Computed values

We ran HISS on the (11-20) surface plane of YAgS2 [P3m1, trigonal] (d_slab = 4.0 Å) and found that its electron affinity (EA) is 2.89 eV.

When the (101) surface of tetragonal TlS [I4/mcm] (7.7 Å film) is calculated with LDA, the electron affinity (EA) is 4.04 eV.

We ran HSEsol on a neutral S-on-Mo antisite defect in a sheet of WMoS4 (24-atom supercell) and found that its electron affinity (EA) is 4.93 eV.

We ran HSE06 on the (100) surface plane of Cs2SnCl3Br [I4mm, tetragonal] (d_slab = 8.2 Å) and found that its electron affinity (EA) is 2.26 eV.

We ran HSE06+D3 on a two-dimensional (2D) nanosheet of SbSeCl [C2/m, monoclinic] (2-layer stack) and found that its electron affinity (EA) is 4.70 eV.

When a two-dimensional (2D) nanosheet of PbMn2Br6 [C2/m, monoclinic] (2-layer stack) is calculated with r2SCAN+D3(BJ), the electron affinity (EA) is 3.73 eV.

When a neutral S vacancy (site 4 of 5) in a sheet of Mo3S5Te (27-atom cell) is calculated with HSE06 (remark: doubtful), the electron affinity (EA) is 4.02 eV.

We ran TM on the (010) surface plane of TiGeN2O [Cc, monoclinic] (d_slab = 12.0 Å) and found that its electron affinity (EA) is 3.24 eV.